DFT results

DLPNO-CCSD(T)/CBS//B3LYP-D4 plus ωB97M-V/SMD solvation predicts that the aqueous cleavage of the Si-Cl bond of SiCl(OH)2-Cl by water (3 further explicit waters, in pure water, associative path) (remark: this method missed its lab check; a structure keeps a stray imaginary mode) has a Gibbs energy of the second transition state relative to the separated reactants (Si-Cl breaks and H transfer, 25 °C) of 29.4 kJ/mol.
PBEsol (partly with r²SCAN force constants) + T-matrix and Boltzmann transport predicts that a substitutional germanium impurity at the zinc site in ZnO (charge state +2, free-carrier scattering neglected, directionally averaged) (remark: the same calculation in r2SCAN missed its lab check on dopants that give free carriers; the defect's scattering is probably a little low) has a lattice thermal conductivity at 300 K (1e17 defects/cm³) of 46.4 W/(m K), a lattice thermal conductivity at 300 K (1e18 defects/cm³) of 46.2 W/(m K), a lattice thermal conductivity at 300 K (1e19 defects/cm³) of 45.0 W/(m K), a lattice thermal conductivity at 300 K (1e20 defects/cm³) of 36.6 W/(m K) and a lattice thermal conductivity at 300 K (1e21 defects/cm³) of 18.2 W/(m K).
r²SCAN+rVV10//rev-vdW-DF2 gives SiH<sub>2</sub>F* → SiH<sub>2</sub>* + F* on Ir(211) (remark: the same calculation in rev-vdW-DF2 missed its lab check; a pose with a barely broken bond is lower) an activation barrier from the adsorbed reactant of 0.86 eV.
rev-vdW-DF2 on r²SCAN+rVV10 geometries gives the reaction Si-H + CH3OH → Si-OCH3 + H2 of one molecule with one Si-H bond in hydrogenated amorphous SiCN with 39 atomic percent hydrogen (simulated as Si<sub>36</sub>N<sub>22</sub>C<sub>28</sub>H<sub>54</sub>) (at one 1.49 Å Si–H bond selected for a low transition-state energy, attacked Si coordinated by 1 H, 2 N and 1 C, leaving H by 1 Si) (remark: the same calculation in r2SCAN+rVV10 missed its lab check on reaction energies; the glass is a bond-switching model) a reaction energy (from the free gas and the empty glass, with the by-product removed to the gas, negative if favourable) of -1.06 eV.
harmonic transition-state theory on r²SCAN+rVV10//rev-vdW-DF2 predicts that the reaction cyclo[C(CH2CH3)(O)CHCHCHCHCH]* → CH3CH2C(O)CHCHCHCHCH* on Mo(110) (remark: the same calculation in rev-vdW-DF2 missed its lab check on barriers) has a log10 of the forward rate constant in s⁻¹ (200 °C) of 9.0, a log10 of the forward rate constant in s⁻¹ (300 °C) of 9.7, a log10 of the forward rate constant in s⁻¹ (400 °C) of 10.2 and a log10 of the backward rate constant in s⁻¹ (300 °C) of 3.6.
harmonic transition-state theory on r²SCAN+rVV10//rev-vdW-DF2 predicts that the decomposition of adsorbed SiH<sub>3</sub>OC(CH<sub>3</sub>)(CHC(CH<sub>3</sub>)(O)) to adsorbed acetylacetonate and adsorbed SiH<sub>3</sub> on the silicon-terminated (111) surface of CoSi<sub>2</sub> (acac: acetylacetonate) (remark: the same calculation in rev-vdW-DF2 missed its lab check on barriers) has a log10 of the backward rate constant in s⁻¹ (300 °C, per site at unit coverages) of -0.7 and a log10 of the reaction probability per collision from the gas (300 °C) of -0.5.
optB88-vdW//rev-vdW-DF2 gives surface-bound CH<sub>3</sub>CH(CH<sub>3</sub>)NC(CH<sub>3</sub>)NC(CH<sub>2</sub>)CH<sub>3</sub> on aluminum-terminated θ-CuAl<sub>2</sub>(001) (remark: the same calculation in rev-vdW-DF2 missed its lab check) a formation energy (against CH4(g), NH3(g) and H2(g)) of 5.22 eV.
rev-vdW-DF2//r²SCAN+rVV10 gives the reaction SiCl2(g) + H* → SiHCl2* (insertion in a surface bond) at a surface Si atom on H-terminated Si(111) (surface cell area 1.15 nm²) (remark: not checked against measurements) an adsorption energy before reaction (negative if bound) of -0.39 eV and a reaction energy (from the separated reactants to the product) of -1.65 eV.